Task: estimate the r²SCAN result for Sb diffusion by exchange with a vacancy in dititanium nitride (Ti$_2$N) [P4$_2$/mnm] (on the Ti sublattice, in a pair with one Ti vacancy).
Answer: magnetic moment of Sb (in the lowest state) 0 μB, relaxation volume (in the lowest state) 3.6 Å³, shortest Sb-N distance (in the lowest state) 2.65 Å and shortest Sb-Ti distance (in the lowest state) 2.75 Å